Computed values

crystal	case	method	Bader charge of the reacting O atom at the transition state [e]	Bader charge of the reacting H atom at the transition state [e]	Bader charge of the reacting Hf atom at the transition state [e]
alpha-cristobalite SiO2(101) with 4.9 surface hydroxyls per nm² present as single silanols	reaction O-H* + HfCp(NMe2)3 → O-Hf(NMe2)3* + CpH (with further changes of bonds; HfCp(NMe2)3 = (cyclopentadienyl)tris(dimethylamido)hafnium), surface cell area 1.63 nm²	r2SCAN+rVV10	-1.50	0.44	2.45